* amorphous In-Ga-Zn oxide (In:Ga:Zn = 3:1:2), Ga atom (bonded to 5 O; 2.67 Å from the defect) at interstitial H (charge +1; as a hydroxyl; nearest metals In at 2.5 Å, Zn at 2.5 Å, Zn at 2.5 Å, Ga at 2.7 Å and Ga at 3.0 Å): LAK on r2SCAN geometries (remark: such values missed their lab check; a learned potential made the glass) nuclear quadrupole coupling constant C_Q of ⁷¹Ga 23.7 MHz
* wurtzite Al<sub>0.83</sub>Sc<sub>0.17</sub>N with 8.33% In on the cation sublattice, stress-free, one quasi-random Al36Sc8In4N48 cell, uniform polarization reversal through the layered hexagonal structure: r2SCAN+rVV10 mean displacement of the anion sublattice relative to the cation sublattice 1.157 angstrom, path-averaged effective charge of an anion -2.99 e
* gas-phase reaction RuCl2(CO)3 → RuCl(CO)3 + Cl: ωB97M-V//PBE0-D3(BJ) in PySCF (remark: not checked against measurements) enthalpy of reaction at 298 K 284.1 kJ/mol
* F⁻ attack on B(OH)<sub>2</sub>–OSi(OH)<sub>3</sub> with B–O bond rupture in water (molecular model of borosilicate glass), 3 further explicit waters, etchant at 1 mol/L, associative path: ωB97M-V/C-PCM//B3LYP-D4 (remark: this method missed its lab check) complexation free energy at 25 °C (reactant complex minus separated reactants) -0.3 kJ/mol, G(TS1) − G(separated reactants) for B–F formation at 25 °C 23.1 kJ/mol, free energy of the adduct intermediate relative to the isolated reactants at 25 °C -10.0 kJ/mol, ΔG(isolated reactants → transition state 2) for cleavage of the B–O bond at 25 °C 55.1 kJ/mol, Gibbs free energy of the product complex relative to the separated reactants at 25 °C -1.2 kJ/mol
* Co-doped polar orthorhombic Hf<sub>0.5</sub>Zr<sub>0.5</sub>O<sub>2</sub> (Pca2₁) with Co on 9.38% of cation sites and charge-compensating vacancies on 4.69% of O sites, stress-free, one quasi-random Zr15Hf14Co3O61 cell: r2SCAN+rVV10 cell volume normalised by the number of cation sites 33.22 Å^3, average anion off-centring along the polar direction, relative to the fluorite sites 0.229 angstrom, total magnetic moment of the cell (spin only, ferromagnetic initialization) 9 μ_B
* amorphous mixed oxide of indium, gallium and zinc in the atomic proportions 4:1:1, In atom (bonded to 6 O; 3.81 Å from the defect) at interstitial H (charge -1; as a hydroxyl; nearest metals Zn at 2.3 Å, Ga at 2.5 Å, In at 2.5 Å, Zn at 2.7 Å and Ga at 2.8 Å): HSE06 on r2SCAN geometries (remark: such values missed their lab check, which had only other elements; a learned potential made the glass; it may ionize in a larger cell; metals trap two of the electrons, and in HSE06 such forms are almost never as stable as charge +1) ¹¹⁵In C_Q -185 MHz
* *Al(C<sub>2</sub>H<sub>5</sub>)Br → *Al(C<sub>2</sub>H<sub>5</sub>) + *Br on Al<sub>3</sub>Ti(110) (Al-terminated): optB88-vdW//rev-vdW-DF2 (remark: the same calculation in rev-vdW-DF2 missed its lab check; the top lies below the separated reactants or products) energy barrier for the surface reaction from the adsorbed initial state 0.15 eV
* alpha-quartz SiO2 in P3221, Cu migration by the interstitial mechanism, path: the lowest for long-range travel along one line, charge +1: GGA-PBEsol (remark: not checked against measurements) migration barrier E<sub>m</sub> 0.07 eV, migration volume ΔV<sub>m</sub> = ∂E<sub>m</sub>/∂P 0.9 Å^3, slope of migration energy vs. tensile biaxial strain in the (001) plane -4 meV/%, smallest signed change in migration barrier per unit tensile strain over all orientations, uniaxial stress along [100] -17 meV/%, (∂E<sub>m</sub>/∂ε)_max over orientations, uniaxial stress along [100], tension positive 6 meV/%
* free-standing (0001) film of 8 cation layers cut from layered hexagonal (P63/mmc) GaN, indexed on a 3.3 × 3.3 × 4.7 Å cell, bare: r2SCAN+rVV10 (remark: not checked against measurements) mean interplanar spacing of cation planes 1 and 2 over both film surfaces, indexed from each surface inwards 2.252 angstrom, mean interplanar spacing of cation planes 2 and 3 over both film surfaces, indexed from each surface inwards 2.369 angstrom, mean interplanar spacing of cation planes 3 and 4 over both film surfaces, indexed from each surface inwards 2.339 angstrom, mean interplanar spacing of cation planes 4 and 5 over both film surfaces, indexed from each surface inwards 2.351 angstrom
* substitutional rhodium on an tantalum site in a-Ni<sub>50</sub>Ta<sub>50</sub>, mean over sites: RPBE on r2SCAN geometries (remark: the same calculation in r2SCAN missed its lab check; a learned potential made the glass; only 2 sites gave a value; sites were chosen for an easy hop of the host's atom) vacancy-mechanism activation energy referenced to Ta self-diffusion, ΔE<sub>m</sub> − E<sub>b</sub> with E<sub>b</sub> positive for attraction 0.71 eV
* elementary step CH<sub>2</sub>C(C)C(CH<sub>2</sub>)O* + * → CH<sub>2</sub>CO* + CH<sub>2</sub>CC* on Ru(10-11): RPBE//rev-vdW-DF2 energy barrier for the surface reaction from the adsorbed initial state 0.49 eV
* bare rutile TiO2(110), ordered monolayer of the thiol C12H26S (R-SH → RS* + H*, R = dodecyl, H* on a surface anion), 5.23 molecules per nm², 2 per cell: rev-vdW-DF2 (remark: this kind of calculation missed its lab check; sensitive to the slab's thickness; such tilts were far too large; not every molecule is bonded to the surface; protons moved, so the layer isn't quite the equation's product) mean θ<sub>tilt</sub> (tail axis to surface normal) 27.5 degrees
* the reaction Ti(CH3CH(CH3)O)(CH3C(CH3)O)* → Ti(CH3CH(CH3)O)* + CH3C(CH3)O* on Al-terminated γ-TiAl(110): harmonic transition-state theory on RPBE//rev-vdW-DF2 (remark: may include the slab's own magnetism) log10 k<sub>f</sub>(200 °C) in s⁻¹ -5.9, log10 k<sub>f</sub>(300 °C) in s⁻¹ -2.6, log10 k<sub>f</sub>(400 °C) in s⁻¹ -0.3
* bare CoSi2(111), ending in a Si-Co-Si trilayer, C atom (bonded to 3 H and N; one of 8 alike) of intact adsorbed Sn(NMe2)4, coverage 0.91 per nm²: r2SCAN ΔSCF on r2SCAN+rVV10 geometries (remark: not checked against measurements; partly dissociated, with a bond stretched by over 18%; at best metastable, as a reacted form is lower) C 1s core-level shift (CLS) from C bonded to 3 H and one N in the isolated Sn(NMe2)4 molecule, aligned to the vacuum level by adding the adsorbate-free slab's work function -0.33 eV, carbon 1s binding-energy shift due to initial-state effects, relative to C bonded to 3 H and N in an isolated TDMASn molecule, aligned to vacuum by adding the adsorbate-free slab's work function 1.80 eV, final-state (screening) part of the C 1s shift (relative to C bonded to 3 H and N in gaseous Sn(NMe2)4, after adding the adsorbate-free surface's work function) -2.13 eV
* near-interface Fe_Ga plus H in an a-Al<sub>2</sub>O<sub>3</sub>/a-InGaZnO<sub>4</sub> stack, 2.3 Å into the amorphous InGaZnO4 from interface 1: HSE06 (remark: one site in one model; this method missed its lab check) isotropic 57Fe hyperfine splitting constant of the atom bearing the most spin density, in the +1 charge state -23.6 MHz
* Σ5 (430)/(100)[001] asymmetric tilt grain boundary in bcc W: RPBE (remark: not checked against measurements) W<sub>sep</sub> 4.59 J m⁻²
* reaction CH<sub>2</sub>SiH<sub>3</sub>(g) + e⁻ → SiH<sub>3</sub>CH⁺(g, rearranged) + H⁻(g) + e⁻, parent molecule: silylmethyl radical: r2SCAN-D4//ωB97X-D3(BJ) (remark: not checked against measurements) thermochemical threshold at 0 K 10.44 eV
* HfO<sub>2</sub>:(Lu,Ta) in the polar Pca2₁ phase, on 12.5% and 12.5% of cation sites respectively, stress-free, one quasi-random Hf24Lu4Ta4O64 cell: r2SCAN+rVV10 (remark: not checked against measurements) unit-cell edge length a 5.235 angstrom, b 5.025 angstrom, cell parameter c 5.053 angstrom
* Au(fcc)/Ru(hcp) interface with (111)/(0001) orientation, listed from the bottom up, matched at 13:16 surface cells, strained by up to 1.4%, each crystal's close-packed rows turned from the last one's by 14°: r²SCAN (remark: this method missed its lab check; an idealized interface) work of adhesion of Ru on Au 2.70 J m⁻²
* bare Cu(111), surface Cu atom (bonded to 9 Cu, and to C of the adsorbate; 0.4 Å above the adsorbate-free surface's top heavy atom) beside intact adsorbed 1,3-dimethylimidazol-2-ylidene, coverage 1.14 per nm²: r2SCAN on r2SCAN+rVV10 geometries Bader charge on Cu in the ground state 0.15 e, final-state Bader charge of Cu, including the core-hole charge 0.64 e
* amorphous mixed oxide of indium, gallium and zinc in the atomic proportions 1:1:2, In atom (bonded to 5 O at 2.03 to 2.27 Å), defect-free, quenched sample 2: HSE06 on r2SCAN geometries (remark: such values missed their lab check, which had only other elements; a learned potential made the glass) ¹¹⁵In C_Q 323 MHz
* O vacancy in the near-interface region of amorphous HfO<sub>2</sub> on a single WSe<sub>2</sub> layer, 6.3 Å into the amorphous HfO2 from interface 2, at a site bonded to 3 Hf: HSE06+D3(BJ) (remark: one site in one model; this method missed its lab check) isotropic 177Hf hyperfine splitting constant of the atom bearing the most spin density, in the +1 charge state 206.2 MHz
* EtOH adsorbed on β-Si3N4(0001) with 6.0 OH and 6.0 NH per nm², coverage 0.67 per nm², intact: r2SCAN+rVV10 (remark: not checked against measurements; the surface is metastable, as it has a lower form) energy of adsorption, negative when adsorption is favorable -0.79 eV
* an adlayer of vtms on Al-terminated θ-CuAl2(001), 1.46 nm² cell, vtms: vinyltrimethylsilane, SiC5H12: r2SCAN+rVV10//rev-vdW-DF2 (remark: not checked against measurements; a forced packing, past saturation) adsorption energy per adsorbate averaged over the adlayer, 4.8 per square nanometre, negative if bound 0.34 eV
* the gas-phase abstraction SiHCl3 + H → SiHCl2 + HCl: r2SCAN-D4//ωB97X-D3(BJ) (remark: the same calculation in ωB97M-V missed its lab check on activation energies) activation enthalpy at 298 K relative to the separated reactants on the doublet surface 48.7 kJ/mol
* Ga_Sn defect in a free-standing 1T-SnS<sub>2</sub> monolayer: r2SCAN+rVV10 (remark: the same atoms are lower as another defect; such values missed their lab check) (+2/+1) CTL above the VBM -0.91 eV, (+2/+1) CTL below the CBM 2.86 eV, vacuum-referenced (+2/+1) charge transition level -8.02 eV
* near-interface Ge dangling bond backed by three Ge, GeO<sub>2</sub> on Ge(001), 1.5 Å into the Ge from interface 2, total charge +1, reaction: Ge-H + H in a bond of the channel → bare Ge + H2: r²SCAN (remark: one path at one site in one model; the reactants have a lower arrangement; only H's modes are counted; not checked against measurements) ΔE<sub>ZPE</sub>‡ (forward, H) -0.063 eV, zero-point vibrational energy (ZPVE) correction to the forward barrier height, deuterium case -0.045 eV, ΔZPE‡_rev (H) -0.079 eV, ZPE correction to the reverse activation energy (D) -0.056 eV, ΔE<sub>ZPE</sub> (reaction, H) 0.016 eV, ΔE<sub>ZPE</sub> (reaction, D) 0.012 eV
* the aqueous cleavage of the Si-H bond of Si(GeH3)2(OH)-H (a cluster model of SiGe) by water, 3 further explicit waters, in pure water, associative path: ωB97M-V/SMD//B3LYP-D4 (remark: this method missed its lab check) maximum Gibbs energy rise from the reactants or any minimum to a later transition state at 25 °C 103.0 kJ/mol, log₁₀(k<sub>TST</sub>/s⁻¹) per bond (pure H₂O, 25 °C) -5.3
* slab model of the monoclinic ZrO<sub>2</sub> (011) surface (P21/c, free-standing, 8 cation layers), with 1 × (O replaced by 2 Cl) on each face per 38 Å² cell: r2SCAN+rVV10 (remark: not checked against measurements) mean Cl–cation distance for Cl atoms bonded to 1 cation at the surface 2.36 angstrom, average Bader charge q(Cl) at surface sites with 1 nearest-neighbour cation -0.63 e, mean d(M–Cl_2c) at the surface 2.69 angstrom, mean Bader charge q<sub>B</sub> of μ_2-Cl at the surface -0.67 e, mean d(M–O_3c) at the surface 2.11 angstrom, mean Bader charge q<sub>B</sub> of μ_3-O at the surface -1.30 e
* gas-phase dissociative electron attachment e⁻ + HfCl(OMe) → HfCl + OCH3⁻: r2SCAN-D4//ωB97X-D3(BJ) (remark: not checked against measurements; the spin-orbit correction may lower a closed shell slightly too much) thermochemical threshold at 0 K 3.89 eV
* the reaction Ti(N(CH3)2)4(g) + 2 SiH2Cl2(g) → TiSi2(s) + 4 CH3NCH2(g) + 2 H2(g) + 4 HCl(g): r2SCAN+rVV10//rev-vdW-DF2 (remark: this method missed its lab check, putting depositions too far uphill) electronic energy change of the reaction, ΔE 8.57 eV, ΔG at 200 °C with each gas at 1 bar 3.36 eV, ΔG at 300 °C with each gas at 1 bar 2.43 eV, ΔG at 400 °C with each gas at 1 bar 1.49 eV
* gas-phase dissociative electron attachment e⁻ + CF2=CFCH=CH2 → CH2CCFCF2⁻ + H, parent molecule: 1,1,2-trifluoro-1,3-butadiene: PBE0-D3(BJ)//ωB97X-D3(BJ) (remark: not checked against measurements) thermochemical threshold at 0 K 3.03 eV